crystal & space group & theory & mean distance from the Mg site to its 4 nearest neighbours [Å] \\
\hline
SnMgCu$_2$S$_2$Se$_2$ & C2 & r2SCAN meta-GGA & 2.520 \\
Zn$_4$MgTe$_2$Se$_3$ & Cm & r2SCAN meta-GGA & 2.622 \\
MgZn2SSe2 & Cm & r2SCAN meta-GGA & 2.526 \\
MgCu$_2$SiSeTe$_3$ & Cm & r2SCAN meta-GGA & 2.757 \\